Computed values

[rev-vdW-DF2] Ir(CH2CHCH2)(CH2CCH2) adsorbate on Ir(111): shortest adsorbate-surface Ir-Ir bond length = 2.51 Å, minimum adsorbate–surface C–Ir distance = 2.02 Å, d_max(Ir-C) within the adsorbate = 2.20 Å, longest carbon-carbon bond length in the adsorbate = 1.49 Å
[transition-state theory on ωB97M-V//r2SCAN+rVV10] amorphous SiO2 with 4.1 OH per nm², reaction O-H* + SiMe3(OEt) → O-SiMe3* + EtOH (first ligand exchange), 1.45 nm² cell (remark: r2SCAN+rVV10 missed its lab check on barriers; one patch of a glass that a learned potential made): log10 k (s⁻¹) for barrier crossing from the adsorbed state, 100 °C = -5.8, log10 k (s⁻¹) for barrier crossing from the adsorbed state, 200 °C = -2.1, log10 k (s⁻¹) for barrier crossing from the adsorbed state, 300 °C = 0.3, log10 k (s⁻¹) for barrier crossing from the adsorbed state, 400 °C = 2.0
[binary-encounter-Bethe (BEB) theory on Hartree-Fock orbitals with an ωB97M-V threshold] gaseous GeHCl2, name: dichlorogermyl radical (remark: not checked against measurements): Maxwellian electron-impact ionization rate coefficient at T_e = 2 eV = 2.3e-16 m³/s, Maxwellian electron-impact ionization rate coefficient at T_e = 3 eV = 1.9e-15 m³/s, Maxwellian electron-impact ionization rate coefficient at T_e = 5 eV = 1.3e-14 m³/s, Maxwellian electron-impact ionization rate coefficient at T_e = 10 eV = 7e-14 m³/s
[harmonic transition-state theory on RPBE//rev-vdW-DF2] scission of Si3H8* into SiH3SiH2SiH2* and H* on the (011) face of IrSi terminated by Si (axes b < a < c) (remark: it probably has a faster way to split; no saddle was found on the path): log10 of the reaction probability per gas-surface collision at 300 °C = -7.6